Simulation summary

Calculations on orthorhombic FePtSi (#62) with r²SCAN yield a B0 of 162 GPa.

Calculations on CuNi2ScTe8 (P-3m1) with r2SCAN+rVV10 yield a formation energy from the elements of -0.39 eV per atom.

With r²SCAN, we obtain for Cu2InS3 (Cc) a rigidity modulus of 24 GPa and a Young's modulus E of 64 GPa.

With r²SCAN, we obtain for trigonal Ti8P9 (#164) a formation energy from the elements of -1.20 eV per atom.

With r2SCAN+rVV10, we obtain for orthorhombic BaSc4Ru2Pb (#63) a formation energy from the elements of -0.58 eV per atom.

Calculations on triclinic Li2Mo3Te4 (#2) with r²SCAN yield a total magnetic moment per atom of 0.00 μB/atom.

With r²SCAN, we obtain for tetragonal Y2Au2In (#127) a rigidity modulus of 35 GPa and a Young's modulus E of 92 GPa.

Calculations on tetragonal TiTa8N (#129) with r²SCAN yield a B0 of 207 GPa.